HISS gives sodium lithium beryllium sulfide (NaLiBeS2) in Ima2, orthorhombic (remark: doubtful: it includes the strain energy of another functional's geometry) an energy of mixing from Na2BeS2 and Li2BeS2 in the Ibam structure of 25.61 meV/atom.